Computed values

With r²SCAN, we obtain for the (001) facet of monoclinic CuAuSe$_4$ (space group P2$_1$/m) (Se-terminated, with Cu beneath) a change in distance of the outermost Se atoms from the slab midplane on relaxation of 0.02 Å.
Calculations on the C-Cu pair (C$_\text{As}$–Cu$_\text{Ga}$) in GaAs with HSE06 (remark: C_As–Cu_Ga(0) may not be converged; shallow levels aren't counted) yield a maximum stable charge of 0 e.
With r²SCAN, we obtain for the (10$\bar{1}$0) facet of hexagonal Y$_2$NiAs$_2$ (space group P6$_3$/mmc) (terminated by As (out of Y$_2$As), with 2 Y (out of Y$_2$As) and Ni$_2$As$_2$ beneath) a surface energy γ of 1.3 J m-2.
With r2SCAN+rVV10, we obtain for the (10-1) surface of C2H4CuN8O2 (space group P-1) (ending in H over N, from the bulk band edges) an ionization potential of 6.7 eV.